DFT results

We ran r²SCAN on trigonal YAuTe₂ (P3m1, trigonal) and found that its B_0 is 57 GPa.
We ran r²SCAN on rhombohedral Cs₂NaYH₃F₃ (R3̄m, rhombohedral) and found that its B_0 is 25 GPa.
We ran r²SCAN+D4 on monoclinic HfMo₆S₁₄I₄Br₂Cl₆ (C2/m, monoclinic) and found that its B_0 is 22 GPa.
When tetragonal Ta₄Co₈Ga₃Al (I4/mmm, tetragonal) is calculated with r²SCAN, the B_0 is 218 GPa.
When tetragonal Ti₄N₃ (I4/mmm, tetragonal) is calculated with r²SCAN, the B_0 is 247 GPa.
We ran r²SCAN on orthorhombic ScHf₂GeSi₂ (Cmcm, orthorhombic) and found that its B_0 is 136 GPa.
When orthorhombic CdCoO₃ (Pnma, orthorhombic) is calculated with r²SCAN, the B_0 is 135 GPa.
When CuTcO4 (P63mc) is calculated with r²SCAN+U+rVV10, the B_0 is 72 GPa.
When orthorhombic TiTa₁₁WSi₃B₁₄ (Pmmn, orthorhombic) is calculated with r²SCAN, the B_0 is 284 GPa.
We ran r²SCAN+U+rVV10 on Na2Co5O10 (P-1) and found that its B_0 is 88 GPa.
We ran r²SCAN+rVV10 on monoclinic Sc₃SbTe₃ (P2/m, monoclinic) and found that its B_0 is 44 GPa.
When orthorhombic MoIr₂ (Cmcm, orthorhombic) is calculated with r²SCAN, the B_0 is 353 GPa.